DFT results

Formula & System & Functional & Mean Zr–O anchoring bond length, pre-kick [Å] & Mean Zr–F anchoring bond length, pre-kick [Å] & F–Zr bond length to the surface before the recoil [Å] & pre-kick Zr-F bond length in the group [Å] & Q$_{Bader}$(group) before recoil [e] & net atomic charge from Bader analysis of the Zr atom about to be kicked [e] \\
\hline
ZrO$_{2}$($\bar{1}$11) (monoclinic), bare then modified, O ⟶ 2 F at 10.5 nm⁻² & recoil ejection of ZrF from the surface, kick along the outward normal to the group ZrF as a whole with ligands that it shared with its neighbours, which has 3 Zr-O, 4 Zr-F and 1 F-Zr bonds to the surface and whose Zr lies 4.33 Å below the highest atom, 1.33 nm² cell at 0 K & r2SCAN & 2.10 & 2.21 & 2.09 & 2.09 & 2.01 & 2.75 \\